Crystal  Symmetry  Case  Theory  Remark  Result
TlCdInBr₆  -  (112̄0)-oriented film, about 10 Å thick  HSE06 hybrid DFT  -  EA 3.7 eV
V₂MoNi  P4/mmm, No. 123  -  HSE12  doubtful: the cells may be in different spin or electronic states, so their differences needn't come from the stated change  density of states N(E) averaged over approximately EF ± 0.4 eV 0.592 states/eV per atom
TaMo3S7Te  P3m1  neutral Ta-on-Mo antisite (site 3 of 3), 36-atom cell, from the pure elements  PET-OMAD-S (machine-learned potential)  doubtful: it includes the strain energy of another functional's geometry  E_f -0.9 eV
Be4B  P4/nmm  Zn substituting for Be (11-fold site), 6.25% Zn  r2SCAN meta-GGA  -  density of states N(E) averaged over approximately EF ± 0.4 eV 0.094 states/eV per atom
A15 Cr₃Ir  -  Cd on the Ir site, 1 in 8  MACE-MPA-0 (machine-learned potential)  -  ΔE_sub 3.0 eV
LuScMn₄C₄  F222, No. 22  -  HSE12s  -  density of states N(E) averaged over approximately EF ± 0.4 eV 0.199 states/eV per atom
SrPt2In2  C2/m  (010) surface, 8.8 Å film  HSE06 hybrid DFT  -  density of states N(E) averaged over approximately EF ± 0.2 eV 0.452 states/eV per atom
VHf₂TaC₄  R3̄m, No. 166  (112̄0) facet, 7.9 Å film  r2SCAN+SOC  -  vacuum work function 3.7 eV
Sc6O4N  C2  -  DFT (PBEsol)  -  enthalpy of formation -2.7 eV atom⁻¹
MnPtSeS₃  Pm, No. 6  -  MACE-MPA-0 (machine-learned potential)  not the ground state; doubtful: it includes the strain energy of another functional's geometry  enthalpy of formation -0.4 eV atom⁻¹
Ag7Cu  P-1  neutral Cu-on-Ag antisite (site 1 of 4), 24-atom cell  DFT (PBEsol)  doubtful: the k-mesh, or the interpolation on it, may be too coarse  density of states N(E) averaged over approximately EF ± 0.4 eV 0.251 states/eV per atom
RbNa2AuO2  Pnnm  (010) surface, 10.1 Å film  HISS+SOC  -  computed band gap 2.8 eV
Ti2TaMo3  P3m1  neutral Mo vacancy (next to 3 Mo, 3 Ta and 2 Ti), 36-atom cell  DFT (PBEsol)  -  density of states N(E) averaged over approximately EF ± 0.4 eV 1.087 states/eV per atom
CaAgGe₂  -  (010)-oriented film, about 8 Å thick (on the ordered crystal's own axes), with Au for the outermost Ag  DFT-LDA  -  vacuum work function 4.3 eV
GaGe₂Bi  I4̄2d, No. 122  (110) facet, 10.6 Å film  HSE06 hybrid DFT  -  computed band gap 0.0 eV
NbPO5  P4/nmm  Ta substituting for Nb, 1 in 4  revTPSS  doubtful: it includes the strain energy of another functional's geometry  ΔE_sub -0.4 eV
YAu₂Si₂  I4/mmm, No. 139  Ge on the Si site, 1 in 10  r2SCAN meta-GGA  -  density of states N(E) averaged over approximately EF ± 0.4 eV 0.234 states/eV per atom
Y₃RhPd₂Sn₃  P31m, No. 157  Bi on the Sn site, 1 in 9  PET-MAD-S 1.6 (machine-learned potential)  -  ΔE_sub 0.4 eV
BeCd₃Te₄  P4̄3m, No. 215  S on the Te site, 1 in 16  r2SCAN meta-GGA  -  computed largest gap near EF 1.589 eV; computed HOMO-LUMO gap 1.589 eV
BaPt₄In₆  I4̄2m, No. 121  -  DFT (PBEsol)  without LO-TO splitting  ω_max(Γ) 201 1/cm
Pb₃Cd₂S₅  C2/m, No. 12  -  MS-PBEl  doubtful: it includes the strain energy of another functional's geometry  enthalpy of formation -0.4 eV atom⁻¹
Cu₂HgSiSeSTe₂  Cm, No. 8  -  r2SCAN meta-GGA  -  hole conductivity effective mass (directional harmonic mean) 0.269 m₀; ΔE_mix vs. Fmm2 Cu₂HgSiS₂Te₂ and Fmm2 Cu₂HgSiSe₂Te₂ -1.897 meV per atom
Sc5CuS8  F-43m  -  r2SCAN meta-GGA  -  a-axis lattice constant 10.58 angstrom
ZrAsS  C2/m  neutral N interstitial, 30-atom cell, from the pure elements  PET-MAD-S 1.6 (machine-learned potential)  -  E_f 0.9 eV